Computed values

Crystal; System; Theory; Atoms-in-molecules (AIM) charge on Al in the ground state [e]; Q_Bader of Al (final state, incl. core-hole charge) [e]
bare (1-102) surface of α-Al2O3; "surface Al atom (bonded to 5 O, and to N of the adsorbate; 0.2 Å below the adsorbate-free surface's top heavy atom) beside intact adsorbed aniline, surface coverage 0.82 nm⁻²"; r²SCAN on r²SCAN+rVV10 geometries; 2.50; 2.92